Computed values

[DFT (r2SCAN)] ZnAl2Si4P2S (R3m): magnetic moment per atom = 0.0 Bohr magnetons per atom
[DFT (r2SCAN)] Au7InGa3Rh3O14 (R3): volume = 13 Å^3/atom
[hybrid DFT (HSE06)] NiCo₂(AsO₄)₂ (P2₁/c) (remark: without scattering by spins): lattice contribution to the a-axis thermal conductivity at 300 K (HSE06 + BTE) = 3.70 W/(m K), BTE-calculated LTC along the b axis at 300 K using HSE06 = 5.27 W/(m K), κ_L,c (300 K, BTE, HSE06) = 3.62 W/(m K), average lattice thermal conductivity without isotope scattering at 300 K from the Boltzmann transport equation using HSE06 = 4.19 W/(m K), κ_L along the highest-κ_L direction (BTE, HSE06, 300 K) = 5.27 W/(m K)
[r2SCAN+U] Ni₃PdPt₂O₉ (P3c1): ρ_calc = 8.71 g/cm3, decomposition energy (negative if stable) = 18 meV atom⁻¹